Calculations on Be3CdHg3S7 (space group R3m) with r²SCAN yield an atomic volume of 20.6 Å³ per atom.
Calculations on GaAl2P3 (gallium aluminum phosphide) (space group P3m1) (-0.8% strain applied along the [0001] axis) with MACE-MPA-0 (machine-learned potential) yield an atomic volume of 20.7 Å³ per atom.
With TM, we obtain for ZnAsP (space group P3m1) an atomic volume of 16.7 Å³ per atom.
Calculations on TiSnS2Se2 (space group Cm) with HSE06+D3(BJ) yield an atomic volume of 21.6 Å³ per atom.
With MS1, we obtain for Ga2Al4AsBi5 (space group P3m1) an atomic volume of 30.7 Å³ per atom.
Calculations on Ti3MoMn4 intermetallic (space group Fmmm) with GGA-PBEsol yield an atomic volume of 12.7 Å³ per atom.
With MACE-MPA-0 (machine-learned potential), we obtain for Ba3TaTi2O9 (barium tantalum titanium oxide) (space group P-3m1) an atomic volume of 13.6 Å³ per atom.
Calculations on WAs2 (tungsten arsenide) (space group Cmc2_1) (-1.5% strain applied along the [001] axis) with r²SCAN yield an atomic volume of 17.0 Å³ per atom.